First-principles data

| crystal | case | theory | remark | C_Q (e²qQ/h) of ¹⁷O [MHz] |
|---|---|---|---|---|
| non-crystalline Ga2O3 | O atom (bonded to 3 Ga; 3.62 Å from the defect) at interstitial H (charge -1; as a hydroxyl; nearest metals Ga at 2.4 Å, Ga at 2.5 Å, Ga at 2.5 Å, Ga at 2.6 Å and Ga at 2.9 Å) | LAK on r²SCAN geometries | such values missed their lab check; a learned potential made the glass; metals trap two of the electrons, and in HSE06 such forms are almost never as stable as charge +1 | 5.68 |